Computed values

crystal & method & remark & result \\
\hline
β-Al$_{0.25}$In$_{0.25}$Ga$_{1.5}$O$_3$–β-AlIn$_{0.25}$Ga$_{0.75}$O$_3$ heterointerface (substrate: β-Ga$_2$O$_3$(001)) & a dielectric-dependent hybrid + spin-orbit coupling & - & electron barrier from β-Al$_{0.25}$In$_{0.25}$Ga$_{1.5}$O$_3$ into β-AlIn$_{0.25}$Ga$_{0.75}$O$_3$ 0.536 eV; calculated E$_g$(β-Al$_{0.25}$In$_{0.25}$Ga$_{1.5}$O$_3$) 5.04 eV; calculated E$_g$(β-AlIn$_{0.25}$Ga$_{0.75}$O$_3$) 5.71 eV \\
lead titanate–calcium stannate heterointerface (substrate: PbSn$_{0.75}$Ti$_{0.25}$O$_3$(001)) & a dielectric-dependent hybrid + spin-orbit coupling & this method failed a lab check: barrier for electrons & electron barrier from PbTiO$_3$ into CaSnO$_3$ 0.431 eV \\
Al$_{0.0625}$Ga$_{0.9375}$As$_{0.5}$Sb$_{0.5}$–InAlAs (In fraction 0.0625) heterointerface (substrate: InP(110)) & HSE06 + spin-orbit coupling & - & electron barrier from Al$_{0.0625}$Ga$_{0.9375}$As$_{0.5}$Sb$_{0.5}$ into In$_{0.0625}$Al$_{0.9375}$As 0.229 eV; hole barrier from Al$_{0.0625}$Ga$_{0.9375}$As$_{0.5}$Sb$_{0.5}$ into In$_{0.0625}$Al$_{0.9375}$As 0.757 eV; calculated E$_g$(Al$_{0.0625}$Ga$_{0.9375}$As$_{0.5}$Sb$_{0.5}$) 0.810 eV; calculated E$_g$(In$_{0.0625}$Al$_{0.9375}$As) 1.80 eV \\
indium arsenide–In$_{0.1875}$Al$_{0.8125}$As$_{0.8125}$Sb$_{0.1875}$ heterointerface (substrate: InP(001)) & HSE06 + spin-orbit coupling & - & electron barrier from InAs into In$_{0.1875}$Al$_{0.8125}$As$_{0.8125}$Sb$_{0.1875}$ 1.04 eV; hole barrier from InAs into In$_{0.1875}$Al$_{0.8125}$As$_{0.8125}$Sb$_{0.1875}$ 0.334 eV; calculated E$_g$(InAs) 0.319 eV; calculated E$_g$(In$_{0.1875}$Al$_{0.8125}$As$_{0.8125}$Sb$_{0.1875}$) 1.69 eV \\
MgTe/Zn0.25Mg0.75Te on CdTe(001) & HSE06 + spin-orbit coupling & - & electron barrier from MgTe into Zn$_{0.25}$Mg$_{0.75}$Te -0.216 eV; hole barrier from MgTe into Zn$_{0.25}$Mg$_{0.75}$Te -0.248 eV; calculated E$_g$(MgTe) 2.93 eV; calculated E$_g$(Zn$_{0.25}$Mg$_{0.75}$Te) 2.47 eV \\
Zn0.3125Cd0.6875Se/MgSe on Zn0.375Cd0.625Se(001) & HSE06 + spin-orbit coupling & - & electron barrier from Zn$_{0.3125}$Cd$_{0.6875}$Se into MgSe 1.07 eV; hole barrier from Zn$_{0.3125}$Cd$_{0.6875}$Se into MgSe 0.875 eV; calculated E$_g$(Zn$_{0.3125}$Cd$_{0.6875}$Se) 1.57 eV; calculated E$_g$(MgSe) 3.52 eV \\
Si0.59375Ge0.34375Sn0.0625/Si0.9375Ge0.0625 on Si(001) & HSE06 + spin-orbit coupling & - & electron barrier from Si$_{0.59375}$Ge$_{0.34375}$Sn$_{0.0625}$ into Si$_{0.9375}$Ge$_{0.0625}$ -0.0917 eV; hole barrier from Si$_{0.59375}$Ge$_{0.34375}$Sn$_{0.0625}$ into Si$_{0.9375}$Ge$_{0.0625}$ 0.503 eV; calculated E$_g$(Si$_{0.59375}$Ge$_{0.34375}$Sn$_{0.0625}$) 0.661 eV; calculated E$_g$(Si$_{0.9375}$Ge$_{0.0625}$) 1.07 eV \\
GaAsSb (Sb fraction 0.4375)–In$_{0.5625}$Al$_{0.125}$Ga$_{0.3125}$As heterointerface (substrate: InP(001)) & HSE06 + spin-orbit coupling & - & electron barrier from GaAs$_{0.5625}$Sb$_{0.4375}$ into In$_{0.5625}$Al$_{0.125}$Ga$_{0.3125}$As -0.325 eV; hole barrier from GaAs$_{0.5625}$Sb$_{0.4375}$ into In$_{0.5625}$Al$_{0.125}$Ga$_{0.3125}$As 0.405 eV; calculated E$_g$(GaAs$_{0.5625}$Sb$_{0.4375}$) 0.690 eV; calculated E$_g$(In$_{0.5625}$Al$_{0.125}$Ga$_{0.3125}$As) 0.771 eV \\
germanium–Si$_{0.25}$Ge$_{0.6875}$Sn$_{0.0625}$ heterointerface (substrate: Si$_{0.5}$Ge$_{0.5}$(001)) & HSE06 + spin-orbit coupling & - & electron barrier from Ge into Si$_{0.25}$Ge$_{0.6875}$Sn$_{0.0625}$ -0.140 eV; hole barrier from Ge into Si$_{0.25}$Ge$_{0.6875}$Sn$_{0.0625}$ 0.0896 eV; calculated E$_g$(Ge) 0.681 eV; calculated E$_g$(Si$_{0.25}$Ge$_{0.6875}$Sn$_{0.0625}$) 0.631 eV \\
In0.9375Ga0.0625As/In0.875Al0.125P on AlAs0.375Sb0.625(001) & HSE06 + spin-orbit coupling & - & electron barrier from In$_{0.9375}$Ga$_{0.0625}$As into In$_{0.875}$Al$_{0.125}$P 0.627 eV; hole barrier from In$_{0.9375}$Ga$_{0.0625}$As into In$_{0.875}$Al$_{0.125}$P 0.424 eV; calculated E$_g$(In$_{0.9375}$Ga$_{0.0625}$As) 0.334 eV; calculated E$_g$(In$_{0.875}$Al$_{0.125}$P) 1.38 eV \\
InGaAs (In fraction 0.5)–GaAsSb (Sb fraction 0.4375) heterointerface (substrate: InP(001)) & HSE06 + spin-orbit coupling & - & electron barrier from In$_{0.5}$Ga$_{0.5}$As into GaAs$_{0.5625}$Sb$_{0.4375}$ 0.383 eV; hole barrier from In$_{0.5}$Ga$_{0.5}$As into GaAs$_{0.5625}$Sb$_{0.4375}$ -0.344 eV; calculated E$_g$(In$_{0.5}$Ga$_{0.5}$As) 0.652 eV; calculated E$_g$(GaAs$_{0.5625}$Sb$_{0.4375}$) 0.690 eV \\
InGaAs (In fraction 0.375)–Al$_{0.6875}$Ga$_{0.3125}$As$_{0.625}$P$_{0.375}$ heterointerface (substrate: In$_{0.125}$Ga$_{0.875}$As(001)) & HSE06 + spin-orbit coupling & - & electron barrier from In$_{0.375}$Ga$_{0.625}$As into Al$_{0.6875}$Ga$_{0.3125}$As$_{0.625}$P$_{0.375}$ 0.460 eV; hole barrier from In$_{0.375}$Ga$_{0.625}$As into Al$_{0.6875}$Ga$_{0.3125}$As$_{0.625}$P$_{0.375}$ 0.558 eV; calculated E$_g$(In$_{0.375}$Ga$_{0.625}$As) 0.792 eV; calculated E$_g$(Al$_{0.6875}$Ga$_{0.3125}$As$_{0.625}$P$_{0.375}$) 1.81 eV \\